DFT results

HSE06 on r2SCAN geometries gives a Zn atom (bonded to 5 O; 3.59 Å from the defect) at an O vacancy holding one H (charge +1; as H on metal; the missing O was bonded to 3 In; nearest metals In at 2.1 Å, In at 2.2 Å, In at 2.4 Å, In at 3.1 Å and In at 3.2 Å) in amorphous In-Ga-Zn oxide (In:Ga:Zn = 4:2:3) (remark: such values missed their lab check; a learned potential made the glass) a quadrupole coupling C_Q of ⁶⁷Zn of 8.4 MHz.

HSE06 on r2SCAN geometries gives a Zn atom (bonded to 4 O; to 3 O without the defect; 3.18 Å from the defect) at an O vacancy holding one H (charge +1; as H on metal; the missing O was bonded to 1 In and 2 Ga; nearest metals In at 2.0 Å, Ga at 2.7 Å, Ga at 2.9 Å, Zn at 3.2 Å and Zn at 3.3 Å) in amorphous InGaZnO4 of low density (4.75 g/cm³) (remark: such values missed their lab check; a learned potential made the glass; includes a lasting rearrangement of the glass) a quadrupole coupling C_Q of ⁶⁷Zn of 32.9 MHz.

DFT-r2SCAN gives a Zn atom (bonded to 4 O; 3.28 Å from the defect) at an O vacancy (charge +2; the missing O was bonded to 2 In and 2 Zn; nearest metals In at 1.6 Å, Zn at 2.8 Å, In at 2.8 Å, Zn at 3.2 Å and Zn at 3.2 Å) in amorphous oxide of In and Zn in the atomic ratio 1:3 (remark: such values missed their lab check; a learned potential made the glass; includes a lasting rearrangement of the glass) a quadrupole coupling C_Q of ⁶⁷Zn of -24.4 MHz and a field-gradient asymmetry η of 0.62.

DFT-r2SCAN gives a Zn atom (bonded to 4 O; 3.45 Å from the defect) at an O vacancy holding one H (charge -1; as H on metal; the missing O was bonded to 2 In, 1 Ga and 1 Zn; nearest metals In at 2.0 Å, Zn at 2.0 Å, Ga at 2.5 Å, In at 2.6 Å and Zn at 3.1 Å) in amorphous In-Ga-Zn oxide (In:Ga:Zn = 1:3:6) (remark: such values missed their lab check; a learned potential made the glass; the structure isn't a minimum in HSE06; metals trap two of the electrons, and in HSE06 such forms are almost never as stable as charge +1; includes a lasting rearrangement of the glass) a quadrupole coupling C_Q of ⁶⁷Zn of 51.8 MHz and a field-gradient asymmetry η of 0.15.

DFT-r2SCAN predicts that a Zn atom (bonded to 4 O at 1.94 to 2.12 Å) in In-Ga-Zn oxide (amorphous, 5:1:6 metal atomic ratio) (sample 2, generated by quenching, no defect introduced) (remark: such values missed their lab check; a learned potential made the glass; the sign means little, as η is near 1) has a quadrupole coupling C_Q of ⁶⁷Zn of 27.7 MHz and a field-gradient asymmetry η of 0.98.

LAK on r2SCAN geometries gives a Zn atom (bonded to 4 O; 2.95 Å from the defect) at interstitial H (charge +1; as a hydroxyl; nearest metals Ga at 2.4 Å, In at 2.7 Å, In at 2.8 Å, Ga at 2.9 Å and Zn at 3.0 Å) in In-Ga-Zn oxide (amorphous, 2:1:1 metal atomic ratio) (remark: such values missed their lab check; a learned potential made the glass) a quadrupole coupling C_Q of ⁶⁷Zn of -25.4 MHz.

LAK on r2SCAN geometries predicts that a Zn atom (bonded to 4 O at 1.85 to 2.04 Å) in In-Ga-Zn oxide (amorphous, 2:1:2 metal atomic ratio) (sample 4, generated by quenching, no defect introduced) (remark: such values missed their lab check; a learned potential made the glass) has a quadrupole coupling C_Q of ⁶⁷Zn of -24.8 MHz.

HSE06 on r2SCAN geometries gives a Zn atom (bonded to 5 O; 2.64 Å from the defect) at interstitial H (charge +1; as a hydroxyl; nearest metals Zn at 2.3 Å, In at 2.6 Å, In at 2.6 Å, Zn at 2.6 Å and In at 2.9 Å) in amorphous oxide of In and Zn in the atomic ratio 2:1 (remark: such values missed their lab check; a learned potential made the glass; the sign means little, as η is near 1) a quadrupole coupling C_Q of ⁶⁷Zn of -4.6 MHz.

LAK on r2SCAN geometries gives a Zn atom (bonded to 4 O at 1.91 to 2.04 Å) in In-Ga-Zn oxide (amorphous, 1:1:2 metal atomic ratio) (sample 3, generated by quenching, no defect introduced) (remark: such values missed their lab check; a learned potential made the glass) a quadrupole coupling C_Q of ⁶⁷Zn of 19.3 MHz.

LAK on r2SCAN geometries gives a Zn atom (bonded to 5 O; 3.68 Å from the defect) at interstitial H (charge +1; as a hydroxyl; nearest metals Ga at 2.4 Å, In at 2.6 Å, In at 2.6 Å, In at 2.9 Å and Ga at 3.2 Å) in In-Ga-Zn oxide (amorphous, 4:1:1 metal atomic ratio) (remark: such values missed their lab check; a learned potential made the glass) a quadrupole coupling C_Q of ⁶⁷Zn of -27.3 MHz.

DFT-r2SCAN predicts that a Zn atom (bonded to 5 O; 3.05 Å from the defect) at an O vacancy holding one H (charge -1; as H on metal; the missing O was bonded to 2 Ga and 2 Zn; nearest metals Zn at 1.9 Å, Ga at 2.1 Å, Ga at 2.1 Å, Zn at 2.2 Å and Zn at 3.2 Å) in amorphous oxide of Ga and Zn in the atomic ratio 1:1 (remark: such values missed their lab check; a learned potential made the glass; metals trap two of the electrons, and in HSE06 such forms are almost never as stable as charge +1) has a quadrupole coupling C_Q of ⁶⁷Zn of -15.8 MHz and a field-gradient asymmetry η of 0.84.

DFT-r2SCAN predicts that a Zn atom (bonded to 4 O; 2.24 Å from the defect) at interstitial H (charge +1; as a hydroxyl; nearest metals Zn at 2.2 Å, Zn at 2.4 Å, Zn at 2.5 Å, In at 2.6 Å and In at 2.7 Å) in amorphous In-Zn oxide (In:Zn = 1:1) (remark: such values missed their lab check; a learned potential made the glass; includes a lasting rearrangement of the glass) has a quadrupole coupling C_Q of ⁶⁷Zn of 18.2 MHz and a field-gradient asymmetry η of 0.65.